Computed values

At the r2SCAN ΔSCF on HSE06 geometries level, a Si atom (bonded to 1 F at 1.58 Å and 3 O at 1.60 to 1.62 Å; bonded to the added F; 2.5 Å into the amorphous SiO2 from the interface) at an O vacancy with added 2 F (charge 0; 0.4 Å into the amorphous SiO2 from the interface) in a stack of SiO2 on Si(001) (model 2) (remark: atoms' shifts narrowly missed their lab check; one small model of the interface; the frozen core made Si's shifts 12% too large in test molecules) shows a Si 2p binding energy shift with respect to the same atom without the defect of 0.43 eV.